Relaxed structures from a DFT study of the aqueous oxidation of the Si-H bond of Si(GeH3)3-H (a cluster model of SiGe) by peracetic acid; 3 further explicit waters

They can include metastable forms and fragments. Learned potentials proposed many of the starting structures.

An intermediate (2 C, 3 Ge, 20 H, 6 O and 1 Si atoms, singlet), relaxed in B3LYP-D4 in a continuum of water:
32
pbc="F F F"
Ge 0.747 -2.055 -1.199
Si 1.698 -0.241 0.068
Ge 4.067 -0.892 -0.399
Ge 1.888 -0.503 2.438
H 1.877 1.126 -0.497
O -0.266 0.271 0.231
O -0.42 1.586 0.803
C -0.957 2.479 -0.032
C -1.031 3.839 0.595
O -1.335 2.217 -1.164
O -2.238 -0.027 -2.429
O -2.186 -1.117 1.33
O -3.511 -1.395 -0.733
H 0.513 -1.626 -2.67
H 1.733 -3.247 -1.24
H -0.601 -2.602 -0.681
H 4.418 -1.042 -1.915
H 4.546 -2.25 0.207
H 5.137 0.129 0.111
H 0.632 -0.083 3.237
H 2.166 -1.987 2.779
H 3.083 0.299 3.012
H -1.404 -0.58 0.98
H -0.734 3.824 1.651
H -0.362 4.511 0.034
H -2.058 4.219 0.493
H -1.82 0.722 -1.937
H -1.499 -0.543 -2.79
H -2.967 -1.296 0.198
H -2.636 -0.551 1.976
H -3.494 -2.333 -0.995
H -2.983 -0.853 -1.458
